{"formula": "AuNi2Sn4", "sg": "R-3m", "xc": "DFT-r2SCAN", "volume-normalised absorption cross-section of a small spherical particle in water over 400–700 nm [μm²/μm³]": 12, "volume-normalised absorption cross-section of a small spherical particle in water over 700–1350 nm [μm²/μm³]": 4.3}